Computed values

## In2AlSb3 [I-4m2], Sb vacancy, site 2c at 0 0.5 0.25
r2SCAN+rVV10 with HSE06 band edges results
remark: further charges may be stable
zero-phonon transition energy for electron capture by the q = +1 defect: 0.62 eV
lattice reorganization energy λ (e⁻ capture, initial q = +1): 0.41 eV
average vibrational quantum for electron capture by a centre of charge +1: 9 meV
lower bound on the electron–phonon coupling strength (Huang–Rhys S) for electron capture at defect charge +1: 47.1
classical ΔE_b for nonradiative electron capture at charge +1: 0.03 eV